Calculated properties

DFT (r2SCAN) predicts that MoMnP (space group P21/m) has a calculated bandgap of 0.00 eV.